DFT-PBE gives Nb2Hf2ZrN5 (#44) a mass density of 10.21 g/cc, a mean NN distance of 2.232 Å, a lattice parameter a of 3.189 Å, a cell length b of 4.510 Å, a c-axis lattice parameter of 15.93 Å and a ⟨d⟩ from the Hf site to its 6 NNs of 2.249 Å.

DFT-HSE06 predicts that BAlP2 (P3m1) has a calculated direct gap E_g,dir of 2.118 eV.

DFT-PBE gives Al2NiRu (#123) a V/N of 12.9 Å³ per atom.

DFT-PBE predicts that La2MnVO6 (R-3) has a mass density of 6.415 g/cc, a mean NN distance of 2.069 Å, a lattice parameter a of 5.671 Å, a c-axis lattice parameter of 13.37 Å and a ⟨d⟩ from the V site to its 6 NNs of 1.975 Å.

B3PW91 gives dipotassium telluride (#225) (+4.5% shear strain between [001] and [110]) a calculated energy gap of 3.55 eV.

PET-MAD-S 1.6 (machine-learned potential) gives D022 vanadium trialuminide (+3.6% biaxial strain in the (001) plane) a V/N of 15.3 Å³ per atom.

GFN1-xTB (tight binding) gives Nb2Mo2Se5S (Pm) (+1.6% biaxial strain in the (001) plane) a V/N of 19.2 Å³ per atom.

DFT-r2SCAN predicts that ordered Ge0.125Si0.875 (#215) has a softest optical mode frequency at q = 0 (negative if unstable) of 128.6 cm^-1.

DFT-PBE predicts that a nanosheet of NbWS3Se (+0.75% uniaxial strain in its plane, at right angles to a shortest lattice vector) has an in-plane lateral strain of -0.184 %.

MACE-MPA-0 (machine-learned potential) gives MgHfFe2Pt2 (Imm2) an E_f of -0.52 eV per atom.

Experiment gives InP (F-43m) at ambient pressure an electron mass of 0.08 m_e (300 K). DFT (LDA) gives InP (R-3m) (at 12 GPa) (remark: doubtful: the gap is so narrow that the bands may be inverted) an electron effective mass m* of 0.22 m₀.

DFT-r2SCAN gives GaNiLiCl6 (#163) (remark: not the ground state) a net magnetization of 0.22 μ_B/atom.

AM05 gives Cr2SbTe (P-6m2) (-2.4% biaxial strain in the (0001) plane) a net magnetization of 1.45 μ_B/atom.

Stillinger-Weber (force field) gives ordered ZnSe0.5Te0.5 (#160) (+0.5% biaxial strain in the (0001) plane) a V/N of 25.8 Å³ per atom.

DFT-PBEsol gives ordered InTe0.5S0.5 (#166) a mass density of 6.375 g/cc, a mean NN distance of 2.890 Å, a lattice parameter a of 4.183 Å, a c-axis lattice parameter of 20.08 Å and a ⟨d⟩ from the In site to its 6 NNs of 2.942 Å.

DFT (LDA) gives ScNi (#221) (remark: without LO-TO splitting) a maximum zone-center phonon frequency (no LO-TO splitting) of 197 cm^-1.